First-principles data

With r²SCAN+SOC, we obtain for Bi₂HgSn₂ (P4/mbm, No. 127) an electronic DOS in a window of about ±0.2 eV centered on the Fermi energy of 0.441 states/eV per atom.

With rev-vdW-DF2, we obtain for Nb₂S₅Te₃W₂ (Pm, No. 6) an electronic DOS in a window of about ±0.4 eV centered on the Fermi energy of 0.434 states/eV per atom.

Calculations on the (010) surface of InGaAlSb3 (Amm2) (8.7 Å film) with DFT-PBEsol yield an electronic DOS in a window of about ±0.2 eV centered on the Fermi energy of 0.343 states/eV per atom.

Calculations on the (100) surface of Mo₂Ta₃W (Cmmm, No. 65) (film thickness 11.5 Å) with v2-sregTM yield a calculated bandgap energy of 0.00 eV.

With SCAN+rVV10, we obtain for the (11-20) surface of Cd5SSeTe3 (R3m) (8.9 Å film) an electron affinity χ of 4.06 eV.

With DFT-r2SCAN, we obtain for Sb substituting for P in FeCoPd2P2 (P-4m2) (1 in 8) a unit cell dimension a of 3.646 Å, a c lattice constant of 5.870 Å, an average distance from the dopant site to its 5 nearest neighbors of 2.451 Å and an atomic volume change ΔΩ/Ω_0 of 3.910 %.

With DFT-r2SCAN, we obtain for a Fe_{Rh} center in Hf₃In₃Rh₂ (P-62m, No. 189) (1 out of 6) (remark: doubtful) an energy of substitution of 1.86 eV.

Calculations on MnIrPt2 (P4/mmm) with DFT-r2SCAN yield an electronic DOS in a window of about ±0.4 eV centered on the Fermi energy of 0.738 states/eV per atom and a maximum site-projected spin moment of 3.835 μB.

With optPBE-vdW, we obtain for the (100) surface of Pb₃S₂Se (Immm, No. 71) (film thickness 10.5 Å) an electron affinity χ of 4.48 eV.

Calculations on the (010) surface of Al₂NP (Cm, No. 8) (film thickness 15.6 Å) with DFT-PBEsol yield a surface energy γ of 1.05 J/m².

Calculations on Ca₄Rh₂Zn₃ (C2/m, No. 12) with DFT-r2SCAN yield an atomic volume of 23.3 Å^3/atom.

With DFT-HSE06, we obtain for the (110) surface of LaTa2Fe3 (P4/mmm) (10.7 Å film) a calculated bandgap energy of 0.00 eV.

Calculations on BePbSb₂ (I-42d, No. 122) with vdW-DF2 yield an electronic DOS in a window of about ±0.4 eV centered on the Fermi energy of 0.272 states/eV per atom.

Calculations on AlAs₃Ga₂ (C2, No. 5) with DFT (LDA) yield an E_f of -0.37 eV per atom.

Calculations on CuFe₄NiPt₃ (Cm, No. 8) with DFT-PBEsol yield an E_f of -0.11 eV per atom.

With PBEsol+DMFT, we obtain for the (110) surface of CuFeO (P4/nmm, No. 129) (film thickness 8.0 Å) (remark: not the ground state) a largest paramagnetic-state d-shell local moment at long times of 3.805 μB and a max. instantaneous d moment of 3.853 μB.

Calculations on a Va_{Te}⁰ center (next to 3 Pb) in a sheet of PbTe₂Zn (36-atom simulation cell) with DFT-r2SCAN yield a vertical height h between the lowest and highest atoms of 5.410 Å, an average outward displacement of the defect's nearest neighbors of -0.259 Å and a maximum atomic displacement in the host lattice of 0.319 Å.

Calculations on a Na_{K} center in CrF₆K₂Li (Fm-3m, No. 225) (1 out of 8) with DFT-HSE06 yield a calculated largest energy gap near the Fermi level of 5.814 eV, a calculated HOMO-LUMO gap of 5.814 eV, a total spin moment per cell of 12 μB and a maximum site-projected spin moment of 2.852 μB.

With DFT (LDA), we obtain for a Va_{F}⁰ center in AsFO (Pna2₁, No. 33) (24-atom simulation cell) a total spin moment per cell of 1 μB and a maximum site-projected spin moment of 0.370 μB.

With SevenNet-0 (machine-learned potential), we obtain for a neutral As vacancy (site 2 of 6) in In6AlAs6Sb (R3m) (42-atom cell, from the pure elements) an energy of formation of 1.52 eV.

With DFT-HSE06, we obtain for a Va_{Sc}⁰ center (next to 1 Ga, 7 Ru and 6 Sc) in GaRu₃Sc₄ (R-3m, No. 166) (relative to the pure elements, supercell of 32 atoms) (remark: doubtful: it includes the strain energy of another functional's geometry) an energy of formation of 2.64 eV.

With DFT-PBEsol, we obtain for a Cr_{Fe} center (site 2 of 4) in Fe₁₃Ge₃ (Pm-3m, No. 221) (1 out of 26) (remark: doubtful) an electronic DOS in a window of about ±0.4 eV centered on the Fermi energy of 0.921 states/eV per atom, a DOS spin polarization near E_F of 0.84 %, a total spin moment per cell of 43.36 μB and a maximum site-projected spin moment of 2.556 μB.

Calculations on a two-dimensional structure of S₂SnTe₂W (Cm, No. 8) (3-layer-thick film) with HSE12s (remark: doubtful) yield a work function φ of 5.51 eV.

With DFT-PBEsol, we obtain for the (100) surface of Y2Ni2Ga (Immm) (4.1 Å film) a work function φ of 3.44 eV.